Computed values

[r2SCAN+D3(BJ)] ZrPtSe4 in C2/m, sheet, 1 layer: formation enthalpy = -0.89 eV atom⁻¹
[vdW-DF-cx] Cu3Ru3Nb2 in P-3m1, no. 164 (remark: doubtful: it includes the strain energy of another functional's geometry): formation enthalpy = -0.08 eV atom⁻¹
[r2SCAN+rVV10] LaPSe in Pnma: formation enthalpy = -1.73 eV atom⁻¹
[r2SCAN+SOC] U2W in I4/mmm, no. 139 (remark: doubtful: it includes the strain energy of another functional's geometry): formation enthalpy = 0.22 eV atom⁻¹
[SCAN+rVV10] FeNi7 in P-6m2, no. 187 (remark: doubtful: it includes the strain energy of another functional's geometry): formation enthalpy = 0.01 eV atom⁻¹
[MACE-MPA-0 (machine-learned potential)] yttrium nickel borocarbide (YNi2B2C) in I4/mmm, no. 139: formation enthalpy = -0.54 eV atom⁻¹
[HSE06] HfTiGe2O8 in Imm2: formation enthalpy = -2.54 eV atom⁻¹
[PET-OMat-S (machine-learned potential)] Sr2MgAu in P4/mmm, no. 123: formation enthalpy = -0.39 eV atom⁻¹